Computed values

tetragonal TiCu3S4 [No. 121], neutral vacant copper site (Va_Cu) (site 1 of 2), 32-atom cell, from the pure elements by OFR2 (remark: doubtful: it includes the strain energy of another functional's geometry) → formation energy E_f 1.38 eV
trigonal NaFeAlH6 [No. 149], neutral vacant iron site (Va_Fe), 72-atom cell, from the pure elements by r²SCAN → formation energy E_f 3.59 eV